First-principles data

the reaction 5 Ti(C6H6)2(g) + 6 SiH3Cl(g) → Ti5Si3(s) + 10 C6H6(g) + 3 SiH2Cl2(g) + 6 H2(g)
functional: ωB97M-V with measured sublimation enthalpies and rev-vdW-DF2's formation energy of the solid
remark: this method missed its lab check
ΔH_rxn(298 K): -11.03 eV

bare Mo(110), band of the up-and-down vibration of H bonded to three Mo (mixed with the in-plane vibration of H bonded to three Mo; one mode per cell) at the reacting site after the step AlHMe2 → AlMe2* + H*, 1.1 nm² cell
functional: PBEsol
remark: not checked against measurements; the product may have lower forms
per-cell infrared absorption intensity for light polarized normal to the surface: 0.2 km/mol

cubic gallium(III) arsenide, (Si_Ga + Zn_Ga) complex, Cs-symmetric defect, net charge 0
functional: RPBE at r2SCAN's lattice
mean Si–As distance over 4 neighbors of the defect Si atom in a 64-site cell with one k-point: 2.392 Å

TiSi2(001) (Strukturbericht C54, clean surface), Br atom (bonded to Ti of the surface; one of 2 alike) of reacted Br2 (split into 2 × Br (on Ti)), coverage 0.64 × 10¹⁴ cm⁻²
functional: RPBE ΔSCF on r2SCAN+rVV10 geometries
remark: its lab check passed, but had no case like this; the thin slab distorts; the surface is metastable, as it has a lower form; other products may be lower
Br 3d5/2 binding energy (referenced to the Fermi level, calibrated to one measured line): 68.51 eV

amorphous In-Ga-O with In:Ga = 1:1, O atom (neighbours Ga at 1.89 Å (which has 4 O), Ga at 1.93 Å (4 O), Ga at 1.94 Å (4 O); 2.34 Å from the defect) at an O vacancy (charge 0; the missing O was bonded to 2 In and 2 Ga; nearest metals In at 2.0 Å, Ga at 2.0 Å, Ga at 2.4 Å, In at 2.9 Å and In at 3.4 Å)
functional: LAK on r2SCAN geometries
remark: such values missed their lab check; a learned potential made the glass
¹⁷O quadrupolar coupling constant C_Q: 6.22 MHz
η (EFG): 0.31

diffusion of the interstitial H in bulk NiAl
functional: r2SCAN+rVV10
remark: the same calculation in r2SCAN missed its lab check
activation energy for migration: 0.56 eV

rutile (titania), Re_Ti center, charge 0, spin 3/2, about D2h symmetry, nucleus: Ti with 6 O at 1.92 to 2.00 Å, 2.99 Å from the atom with the most spin, mean of 2 alike
functional: r2SCAN on HSE06 geometries
remark: not checked against measurements; the sign means little, as η is near 1
nuclear quadrupole coupling constant CQ of ⁴⁷Ti: -14.7 MHz

metathesis reaction MoH3Cl2 + SiH4 → MoH4Cl + SiH3Cl in the gas phase
functional: ωB97M-V//ωB97X-D3(BJ)
Eckart tunneling correction factor for the highest transition state at 100 °C: 1
Eckart tunneling correction factor for the highest transition state at 200 °C: 1
Eckart tunneling correction factor for the highest transition state at 300 °C: 1
Eckart tunneling correction factor for the highest transition state at 400 °C: 1